compound	system	theory	remark	result
a-Ga-Zn-O (cation ratio Ga:Zn = 1:5)	Zn atom (bonded to 4 O; 3.58 Å from the defect) at interstitial H (charge -1; as a hydroxyl; nearest metals Zn at 2.5 Å, Zn at 2.5 Å, Zn at 2.8 Å, Zn at 2.9 Å and Ga at 3.0 Å)	r2SCAN meta-GGA	such values missed their lab check; a learned potential made the glass; metals trap two of the electrons, and in HSE06 such forms are almost never as stable as charge +1; includes a lasting rearrangement of the glass; the sign means little, as η is near 1	⁶⁷Zn quadrupolar coupling constant C_Q 14.6 MHz; asymmetry parameter η of the electric field gradient tensor 1
a-Ga-Zn-O (cation ratio Ga:Zn = 2:1)	Zn atom (bonded to 4 O; 3.91 Å from the defect) at interstitial H (charge +1; as a hydroxyl; nearest metals Zn at 2.4 Å, Ga at 2.4 Å, Ga at 2.6 Å, Zn at 2.6 Å and Ga at 2.8 Å)	HSE06 on r²SCAN geometries	such values missed their lab check; a learned potential made the glass; includes a lasting rearrangement of the glass	⁶⁷Zn quadrupolar coupling constant C_Q 25.4 MHz
a-In-Zn-O (cation ratio In:Zn = 1:2)	Zn atom (bonded to 4 O; to 5 O without the defect; 3.95 Å from the defect) at an O vacancy holding one H (charge -1; as H on metal; the missing O was bonded to 2 In and 2 Zn; nearest metals Zn at 1.9 Å, In at 2.1 Å, Zn at 2.4 Å, In at 2.5 Å and Zn at 2.9 Å)	r2SCAN meta-GGA	such values missed their lab check; a learned potential made the glass; it may ionize in a larger cell; metals trap two of the electrons, and in HSE06 such forms are almost never as stable as charge +1; includes a lasting rearrangement of the glass	⁶⁷Zn quadrupolar coupling constant C_Q 21.9 MHz; asymmetry parameter η of the electric field gradient tensor 0.54
a-In-Zn-O (cation ratio In:Zn = 1:3)	Zn atom (bonded to 4 O at 1.92 to 2.05 Å), sample 6, generated by quenching, no defect introduced	LAK on r²SCAN geometries	such values missed their lab check; a learned potential made the glass	⁶⁷Zn quadrupolar coupling constant C_Q -17.4 MHz
In-Ga-Zn oxide (amorphous, 1:4:1 metal atomic ratio)	Zn atom (bonded to 4 O; 2.58 Å from the defect) at interstitial H (charge -1; as a hydroxyl; nearest metals Ga at 2.3 Å, Zn at 2.6 Å, Ga at 2.6 Å, In at 2.8 Å and Zn at 2.9 Å)	r2SCAN meta-GGA	such values missed their lab check; a learned potential made the glass; metals trap two of the electrons, and in HSE06 such forms are almost never as stable as charge +1; includes a lasting rearrangement of the glass	⁶⁷Zn quadrupolar coupling constant C_Q -26.1 MHz; asymmetry parameter η of the electric field gradient tensor 0.52
a-In-Zn-O (cation ratio In:Zn = 1:5)	Zn atom (bonded to 4 O at 1.95 to 2.10 Å), sample 6, generated by quenching, no defect introduced	r²SCAN with semicore states	such values missed their lab check; a learned potential made the glass; the sign means little, as η is near 1	⁶⁷Zn quadrupolar coupling constant C_Q 16.5 MHz
In-Ga-Zn oxide (amorphous, 1:2:1 metal atomic ratio)	Zn atom (bonded to 4 O at 1.91 to 2.07 Å), sample 8, generated by quenching, no defect introduced	r²SCAN with semicore states	such values missed their lab check; a learned potential made the glass	⁶⁷Zn quadrupolar coupling constant C_Q 25.9 MHz
a-Ga-Zn-O (cation ratio Ga:Zn = 1:2)	Zn atom (bonded to 4 O; 3.59 Å from the defect) at an O vacancy (charge 0; the missing O was bonded to 1 Ga and 3 Zn; nearest metals Zn at 1.4 Å, Ga at 1.7 Å, Zn at 1.9 Å, Zn at 2.4 Å and Zn at 3.4 Å)	LAK on r²SCAN geometries	such values missed their lab check; a learned potential made the glass	⁶⁷Zn quadrupolar coupling constant C_Q 22.9 MHz
amorphous In-Zn oxide (In:Zn = 2:1)	Zn atom (bonded to 4 O at 1.93 to 2.03 Å) (the lower in coupling of 2 such), defect-free, quenched sample 4	r²SCAN with semicore states	such values missed their lab check; a learned potential made the glass	⁶⁷Zn quadrupolar coupling constant C_Q -15.0 MHz
In-Ga-Zn oxide (amorphous, 1:1:4 metal atomic ratio)	Zn atom (bonded to 4 O; 3.22 Å from the defect) at an O vacancy holding one H (charge -1; as H on metal; the missing O was bonded to 1 Ga and 2 Zn; nearest metals Ga at 1.6 Å, Zn at 1.7 Å, Zn at 2.3 Å, Zn at 3.1 Å and Zn at 3.2 Å)	LAK on r²SCAN geometries	such values missed their lab check; a learned potential made the glass; metals trap two of the electrons, and in HSE06 such forms are almost never as stable as charge +1; the sign means little, as η is near 1	⁶⁷Zn quadrupolar coupling constant C_Q 15.6 MHz
In-Ga-Zn oxide (amorphous, 2:1:3 metal atomic ratio)	Zn atom (bonded to 4 O; 2.33 Å from the defect) at interstitial H (charge -1; as a hydroxyl; nearest metals Zn at 2.3 Å, Zn at 2.3 Å, Zn at 2.5 Å, Zn at 2.6 Å and Zn at 2.8 Å)	r2SCAN meta-GGA	such values missed their lab check; a learned potential made the glass; metals trap two of the electrons, and in HSE06 such forms are almost never as stable as charge +1; includes a lasting rearrangement of the glass	⁶⁷Zn quadrupolar coupling constant C_Q -29.0 MHz; asymmetry parameter η of the electric field gradient tensor 0.25
In-Ga-Zn oxide (amorphous, 1:3:2 metal atomic ratio)	Zn atom (bonded to 5 O; to 4 O without the defect; 3.26 Å from the defect) at interstitial H (charge -1; as H on metal; nearest metals In at 1.8 Å, In at 2.3 Å, Ga at 2.4 Å, Ga at 2.7 Å and Ga at 3.1 Å)	HSE06 on r²SCAN geometries	such values missed their lab check; a learned potential made the glass; usually not the lowest form at this charge; includes a lasting rearrangement of the glass	⁶⁷Zn quadrupolar coupling constant C_Q 36.7 MHz
In-Ga-Zn oxide (amorphous, 3:2:1 metal atomic ratio)	Zn atom (bonded to 4 O; 3.76 Å from the defect) at an O vacancy holding one H (charge +1; as H on metal; the missing O was bonded to 1 In, 1 Ga and 1 Zn; nearest metals Ga at 1.8 Å, Zn at 1.9 Å, In at 2.3 Å, Ga at 3.2 Å and Ga at 3.5 Å)	HSE06 on r²SCAN geometries	such values missed their lab check; a learned potential made the glass	⁶⁷Zn quadrupolar coupling constant C_Q -21.3 MHz
amorphous InGaZnO4 (cooled at 270 K/ps)	Zn atom (bonded to 3 O; to 4 O without the defect; 2.15 Å from the defect) at an O vacancy with one H 3.6 Å away (charge -1; as H on metal; the missing O was bonded to 2 In and 1 Ga; the metals nearest to the vacant site are Zn at 1.5 Å, In at 1.9 Å, Zn at 2.1 Å, Zn at 2.6 Å and Ga at 3.0 Å)	LAK on r²SCAN geometries	such values missed their lab check; a learned potential made the glass; metals trap two of the electrons, and in HSE06 such forms are almost never as stable as charge +1; includes a lasting rearrangement of the glass; the sign means little, as η is near 1	⁶⁷Zn quadrupolar coupling constant C_Q 46.5 MHz
In-Ga-Zn oxide (amorphous, 5:1:6 metal atomic ratio)	Zn atom (bonded to 4 O at 1.91 to 2.12 Å), sample 7, generated by quenching, no defect introduced	LAK on r²SCAN geometries	such values missed their lab check; a learned potential made the glass	⁶⁷Zn quadrupolar coupling constant C_Q 42.9 MHz
In-Ga-Zn oxide (amorphous, 3:1:1 metal atomic ratio)	Zn atom (bonded to 5 O; 2.32 Å from the defect) at an O vacancy holding one H (charge +1; as H on metal; the missing O was bonded to 2 In, 1 Ga and 1 Zn; nearest metals Ga at 1.8 Å, Zn at 2.3 Å, In at 2.6 Å, In at 2.9 Å and In at 3.1 Å)	r2SCAN meta-GGA	such values missed their lab check; a learned potential made the glass	⁶⁷Zn quadrupolar coupling constant C_Q 17.1 MHz; asymmetry parameter η of the electric field gradient tensor 0.44
In-Ga-Zn oxide (amorphous, 2:1:2 metal atomic ratio)	Zn atom (bonded to 4 O; 3.44 Å from the defect) at an O vacancy with one H 2.9 Å away (charge -1; as H on metal; the missing O was bonded to 2 Ga and 1 Zn; the metals nearest to the vacant site are In at 2.1 Å, In at 2.1 Å, Zn at 2.2 Å, Zn at 3.3 Å and Ga at 3.4 Å)	LAK on r²SCAN geometries	such values missed their lab check; a learned potential made the glass; it may ionize in a larger cell; metals trap two of the electrons, and in HSE06 such forms are almost never as stable as charge +1; includes a lasting rearrangement of the glass	⁶⁷Zn quadrupolar coupling constant C_Q 35.9 MHz
a-Ga-Zn-O (cation ratio Ga:Zn = 1:1)	Zn atom (bonded to 3 O and 2 H; to 4 O without the defect; 1.76 Å from the defect) at an O vacancy holding two H (charge 0; as two H on metals; the missing O was bonded to 2 Ga and 1 Zn; nearest metals Ga at 1.8 Å, Zn at 2.0 Å, Zn at 3.0 Å, Zn at 3.1 Å and Ga at 3.2 Å)	HSE06 on r²SCAN geometries	such values missed their lab check; a learned potential made the glass; includes a lasting rearrangement of the glass	⁶⁷Zn quadrupolar coupling constant C_Q 33.8 MHz
a-In-Zn-O (cation ratio In:Zn = 1:1)	Zn atom (bonded to 4 O; 3.71 Å from the defect) at interstitial H (charge +1; as a hydroxyl; nearest metals In at 2.6 Å, In at 2.7 Å, In at 2.7 Å, In at 2.8 Å and In at 2.9 Å)	r2SCAN meta-GGA	such values missed their lab check; a learned potential made the glass	⁶⁷Zn quadrupolar coupling constant C_Q 15.3 MHz; asymmetry parameter η of the electric field gradient tensor 0.80
amorphous In-Ga-Zn oxide (In:Ga:Zn = 1:1:2)	Zn atom (bonded to 4 O at 1.95 to 2.03 Å), defect-free, quenched sample 8	LAK on r²SCAN geometries	such values missed their lab check; a learned potential made the glass	⁶⁷Zn quadrupolar coupling constant C_Q -12.4 MHz
In-Ga-Zn oxide (amorphous, 1:3:6 metal atomic ratio)	Zn atom (bonded to 4 O; 3.50 Å from the defect) at interstitial H (charge -1; as a hydroxyl; nearest metals Zn at 2.4 Å, Ga at 2.4 Å, Zn at 2.5 Å, Zn at 2.6 Å and Ga at 2.6 Å)	LAK on r²SCAN geometries	such values missed their lab check; a learned potential made the glass; metals trap two of the electrons, and in HSE06 such forms are almost never as stable as charge +1; includes a lasting rearrangement of the glass	⁶⁷Zn quadrupolar coupling constant C_Q 34.1 MHz